Calculated properties

At the DFT (r2SCAN) level, P impurity at the (10-13) symmetric tilt boundary with [1-210] tilt axis in hexagonal close-packed Ru (solute coverage of one atom per 0.67 nm²) (remark: not checked against measurements; the host has moments that may be an artifact) shows a free surface segregation energy E_seg (bulk Ru substitutional reference, as-cleaved solute site, exothermic negative) of -2.72 eV.
According to DFT (r2SCAN), the Ru(0001)/Ti(0001) coincidence interface with a solute Cu atom (1 solute per 1.01 nm², 16:13 surface unit cell match, twist angle 13.9°, Ti strain 2.2% and 2.2%) (remark: not checked against measurements; an idealized interface, with no sites tried inside the Ti; the conductor would break within itself first) has a ΔE_seg (free surface) for a solute moving from a bulk Ru substitutional site onto the Ru fracture surface, negative if bound of -0.90 eV.
At the DFT (r2SCAN) level, Ti at the Ru(0001)/TiN(001) coincidence interface (one impurity atom per 1.01 nm², near-coincidence match of 16:11 surface cells, in-plane rotation 4.3°, misfit accommodated by straining TiN 3.1% and -0.2%) (remark: not checked against measurements; an idealized interface, with no sites tried inside the TiN) shows a ΔE_seg (free surface) for a solute moving from a bulk Ru substitutional site onto the Ru fracture surface, negative if bound of -0.59 eV.
According to DFT (r2SCAN), P at the Ru(0001)/Ta-terminated WC-type TaN(0001) coincidence interface (one impurity atom per 1.01 nm², near-coincidence match of 16:13 surface cells, in-plane rotation 13.9°, misfit accommodated by straining TaN 2.2% and 2.2%) (remark: not checked against measurements; an idealized interface, with no sites tried inside the TaN; the host has moments that may be an artifact; the conductor would break within itself first) has a ΔE_seg (free surface) for a solute moving from a bulk Ru substitutional site onto the Ru fracture surface, negative if bound of -2.67 eV.